- isolated H⁰–Co⁰ atom pair, lowest electronic state identified: scalar-relativistic r2SCAN energy of the next electron configuration found above the lowest (0.05 Å apart) 0.37 eV, energy of the next electron configuration found above the lowest (0.07 Å apart) 0.19 eV, energy of the next electron configuration found above the lowest (0.3 Å apart) 0.13 eV, energy of the next electron configuration found above the lowest (0.35 Å apart) 0.03 eV, energy of the next electron configuration found above the lowest (0.4 Å apart) 0.06 eV, energy of the next electron configuration found above the lowest (0.45 Å apart) 0.15 eV
- isolated He⁰–Zn⁰ atom pair, lowest electronic state identified: scalar-relativistic r2SCAN energy of the next electron configuration found above the lowest (0.6 Å apart) 0.15 eV, energy of the next electron configuration found above the lowest (0.7 Å apart) 0.47 eV, energy of the next electron configuration found above the lowest (0.8 Å apart) 0.79 eV
- system of two uncharged La atoms in free space, lowest electronic state identified: scalar-relativistic r2SCAN energy of the next electron configuration found above the lowest (0.9 Å apart) 0.14 eV, energy of the next electron configuration found above the lowest (1 Å apart) 0.19 eV, energy of the next electron configuration found above the lowest (1.1 Å apart) 0.45 eV, energy of the next electron configuration found above the lowest (1.2 Å apart) 0.12 eV, energy of the next electron configuration found above the lowest (1.3 Å apart) 0.01 eV, energy of the next electron configuration found above the lowest (1.5 Å apart) 0.66 eV
- isolated Sb⁰–Lu⁰ atom pair, lowest electronic state identified: scalar-relativistic r2SCAN energy of the next electron configuration found above the lowest (0.4 Å apart) 0.63 eV, energy of the next electron configuration found above the lowest (0.45 Å apart) 0.22 eV, energy of the next electron configuration found above the lowest (0.5 Å apart) 0.39 eV, energy of the next electron configuration found above the lowest (0.6 Å apart) 0.43 eV, energy of the next electron configuration found above the lowest (0.7 Å apart) 0.01 eV, energy of the next electron configuration found above the lowest (0.8 Å apart) 0.07 eV
- isolated Be⁰–Sr⁰ atom pair, lowest electronic state identified: scalar-relativistic r2SCAN energy of the next electron configuration found above the lowest (0.4 Å apart) 0.48 eV, energy of the next electron configuration found above the lowest (0.45 Å apart) 0.55 eV, energy of the next electron configuration found above the lowest (0.5 Å apart) 0.51 eV, energy of the next electron configuration found above the lowest (0.6 Å apart) 0.14 eV, energy of the next electron configuration found above the lowest (0.7 Å apart) 0.50 eV, energy of the next electron configuration found above the lowest (0.8 Å apart) 0.95 eV
- isolated Al⁰–W⁰ atom pair, lowest electronic state identified: scalar-relativistic r2SCAN energy of the next electron configuration found above the lowest (0.9 Å apart) 0.55 eV, energy of the next electron configuration found above the lowest (1 Å apart) 0.75 eV, energy of the next electron configuration found above the lowest (1.1 Å apart) 0.07 eV, energy of the next electron configuration found above the lowest (1.2 Å apart) 0.72 eV, energy of the next electron configuration found above the lowest (1.5 Å apart) 0.60 eV, energy of the next electron configuration found above the lowest (1.6 Å apart) 0.18 eV
- isolated Tc⁰–Bi⁰ atom pair, lowest electronic state identified: scalar-relativistic r2SCAN energy of the next electron configuration found above the lowest (1.2 Å apart) 0.29 eV, energy of the next electron configuration found above the lowest (1.3 Å apart) 0.18 eV, energy of the next electron configuration found above the lowest (1.4 Å apart) 0.49 eV, energy of the next electron configuration found above the lowest (1.5 Å apart) 0.01 eV, energy of the next electron configuration found above the lowest (1.6 Å apart) 0.13 eV, energy of the next electron configuration found above the lowest (1.8 Å apart) 0.03 eV
- isolated Cd⁰–Ta⁰ atom pair, lowest electronic state identified: scalar-relativistic r2SCAN energy of the next electron configuration found above the lowest (2.4 Å apart) 0.01 eV, energy of the next electron configuration found above the lowest (2.6 Å apart) 0.07 eV, energy of the next electron configuration found above the lowest (2.8 Å apart) 0.05 eV
- isolated Cr⁰–Cs⁰ atom pair, lowest electronic state identified: scalar-relativistic r2SCAN energy of the next electron configuration found above the lowest (0.4 Å apart) 0.76 eV, energy of the next electron configuration found above the lowest (1 Å apart) 0.36 eV, energy of the next electron configuration found above the lowest (1.1 Å apart) 0.16 eV, energy of the next electron configuration found above the lowest (1.2 Å apart) 0.03 eV, energy of the next electron configuration found above the lowest (1.3 Å apart) 0.14 eV, energy of the next electron configuration found above the lowest (1.4 Å apart) 0.04 eV
- isolated Cd⁰–Bi⁰ atom pair, lowest electronic state identified: scalar-relativistic r2SCAN energy of the next electron configuration found above the lowest (0.4 Å apart) 0.69 eV, energy of the next electron configuration found above the lowest (0.45 Å apart) 0.38 eV, energy of the next electron configuration found above the lowest (0.6 Å apart) 0.45 eV, energy of the next electron configuration found above the lowest (0.7 Å apart) 0.60 eV, energy of the next electron configuration found above the lowest (0.8 Å apart) 0.06 eV, energy of the next electron configuration found above the lowest (0.9 Å apart) 0.74 eV
- isolated Ca⁰–Lu⁰ atom pair, lowest electronic state identified: scalar-relativistic r2SCAN energy of the next electron configuration found above the lowest (0.9 Å apart) 0.66 eV, energy of the next electron configuration found above the lowest (1 Å apart) 0.89 eV, energy of the next electron configuration found above the lowest (1.1 Å apart) 0.12 eV, energy of the next electron configuration found above the lowest (1.2 Å apart) 0.39 eV, energy of the next electron configuration found above the lowest (1.3 Å apart) 0.09 eV, energy of the next electron configuration found above the lowest (1.4 Å apart) 0.44 eV
- an isolated pair of neutral H and K atoms, lowest electronic state found: scalar-relativistic r2SCAN energy of the next electron configuration found above the lowest (1 Å apart) 0.51 eV, energy of the next electron configuration found above the lowest (1.1 Å apart) 0.98 eV
- isolated Mn⁰–Lu⁰ atom pair, lowest electronic state identified: scalar-relativistic r2SCAN energy of the next electron configuration found above the lowest (0.3 Å apart) 0.13 eV, energy of the next electron configuration found above the lowest (0.35 Å apart) 0.05 eV, energy of the next electron configuration found above the lowest (0.4 Å apart) 0.25 eV, energy of the next electron configuration found above the lowest (1.3 Å apart) 0.90 eV, energy of the next electron configuration found above the lowest (1.4 Å apart) 0.16 eV, energy of the next electron configuration found above the lowest (1.5 Å apart) 0.52 eV
- isolated C⁰–Si⁰ atom pair, lowest electronic state identified: scalar-relativistic r2SCAN energy of the next electron configuration found above the lowest (0.07 Å apart) 0.25 eV, energy of the next electron configuration found above the lowest (0.1 Å apart) 0.72 eV, energy of the next electron configuration found above the lowest (0.125 Å apart) 0.95 eV, energy of the next electron configuration found above the lowest (1.3 Å apart) 0.38 eV, energy of the next electron configuration found above the lowest (1.4 Å apart) 0.20 eV, energy of the next electron configuration found above the lowest (1.5 Å apart) 0.66 eV
- isolated Sc⁰–Pb⁰ atom pair, lowest electronic state identified: scalar-relativistic r2SCAN energy of the next electron configuration found above the lowest (1.4 Å apart) 0.35 eV, energy of the next electron configuration found above the lowest (1.5 Å apart) 0.19 eV, energy of the next electron configuration found above the lowest (1.6 Å apart) 0.61 eV, energy of the next electron configuration found above the lowest (1.8 Å apart) 0.96 eV, energy of the next electron configuration found above the lowest (2 Å apart) 0.54 eV, energy of the next electron configuration found above the lowest (2.2 Å apart) 0.07 eV
- an isolated pair of neutral O and Ni atoms, lowest electronic state found: scalar-relativistic r2SCAN energy of the next electron configuration found above the lowest (0.5 Å apart) 0.78 eV, energy of the next electron configuration found above the lowest (0.6 Å apart) 0.28 eV, energy of the next electron configuration found above the lowest (0.7 Å apart) 0.05 eV, energy of the next electron configuration found above the lowest (0.8 Å apart) 0.07 eV, energy of the next electron configuration found above the lowest (0.9 Å apart) 0.14 eV, energy of the next electron configuration found above the lowest (1 Å apart) 0.38 eV
- isolated Sc⁰–Sb⁰ atom pair, lowest electronic state identified: scalar-relativistic r2SCAN energy of the next electron configuration found above the lowest (0.3 Å apart) 0.66 eV, energy of the next electron configuration found above the lowest (0.35 Å apart) 0.38 eV, energy of the next electron configuration found above the lowest (0.4 Å apart) 0.43 eV, energy of the next electron configuration found above the lowest (0.45 Å apart) 0.72 eV, energy of the next electron configuration found above the lowest (0.5 Å apart) 0.43 eV, energy of the next electron configuration found above the lowest (0.9 Å apart) 0.02 eV
- isolated Ar⁰–Tc⁰ atom pair, lowest electronic state identified: scalar-relativistic r2SCAN energy of the next electron configuration found above the lowest (0.25 Å apart) 0.42 eV, energy of the next electron configuration found above the lowest (0.35 Å apart) 0.24 eV, energy of the next electron configuration found above the lowest (0.4 Å apart) 0.07 eV, energy of the next electron configuration found above the lowest (0.45 Å apart) 0.41 eV, energy of the next electron configuration found above the lowest (0.5 Å apart) 0.04 eV, energy of the next electron configuration found above the lowest (0.8 Å apart) 0.44 eV
- isolated O⁰–Rh⁰ atom pair, lowest electronic state identified: scalar-relativistic r2SCAN energy of the next electron configuration found above the lowest (1 Å apart) 0.10 eV, energy of the next electron configuration found above the lowest (1.1 Å apart) 0.18 eV, energy of the next electron configuration found above the lowest (1.2 Å apart) 0.52 eV, energy of the next electron configuration found above the lowest (1.3 Å apart) 0.83 eV
- isolated Na⁰–Re⁰ atom pair, lowest electronic state identified: scalar-relativistic r2SCAN energy of the next electron configuration found above the lowest (1.6 Å apart) 0.35 eV, energy of the next electron configuration found above the lowest (1.8 Å apart) 0.44 eV, energy of the next electron configuration found above the lowest (2 Å apart) 0.57 eV, energy of the next electron configuration found above the lowest (2.2 Å apart) 0.42 eV, energy of the next electron configuration found above the lowest (2.4 Å apart) 0.26 eV, energy of the next electron configuration found above the lowest (2.6 Å apart) 0.12 eV
- isolated Zn⁰–Pt⁰ atom pair, lowest electronic state identified: scalar-relativistic r2SCAN energy of the next electron configuration found above the lowest (0.35 Å apart) 0.16 eV, energy of the next electron configuration found above the lowest (0.4 Å apart) 0.03 eV, energy of the next electron configuration found above the lowest (0.45 Å apart) 0.37 eV, energy of the next electron configuration found above the lowest (1.3 Å apart) 0.85 eV, energy of the next electron configuration found above the lowest (1.4 Å apart) 0.95 eV, energy of the next electron configuration found above the lowest (2 Å apart) 0.64 eV
- an isolated pair of neutral Al and Bi atoms, lowest electronic state found: scalar-relativistic r2SCAN energy of the next electron configuration found above the lowest (0.25 Å apart) 0.02 eV, energy of the next electron configuration found above the lowest (0.3 Å apart) 0.03 eV, energy of the next electron configuration found above the lowest (0.35 Å apart) 0.37 eV, energy of the next electron configuration found above the lowest (0.4 Å apart) 0.17 eV, energy of the next electron configuration found above the lowest (0.45 Å apart) 0.32 eV, energy of the next electron configuration found above the lowest (0.5 Å apart) 0.36 eV
- isolated N⁰–W⁰ atom pair, lowest electronic state identified: scalar-relativistic r2SCAN energy of the next electron configuration found above the lowest (0.6 Å apart) 0.91 eV, energy of the next electron configuration found above the lowest (0.7 Å apart) 0.28 eV, energy of the next electron configuration found above the lowest (0.8 Å apart) 0.17 eV, energy of the next electron configuration found above the lowest (0.9 Å apart) 0.68 eV, energy of the next electron configuration found above the lowest (1.3 Å apart) 0.83 eV, energy of the next electron configuration found above the lowest (1.4 Å apart) 0.74 eV
- isolated B⁰–S⁰ atom pair, lowest electronic state identified: scalar-relativistic r2SCAN energy of the next electron configuration found above the lowest (0.07 Å apart) 0.03 eV, energy of the next electron configuration found above the lowest (0.1 Å apart) 0.41 eV, energy of the next electron configuration found above the lowest (0.125 Å apart) 0.84 eV, energy of the next electron configuration found above the lowest (0.2 Å apart) 0.48 eV, energy of the next electron configuration found above the lowest (0.25 Å apart) 0.41 eV, energy of the next electron configuration found above the lowest (0.7 Å apart) 0.14 eV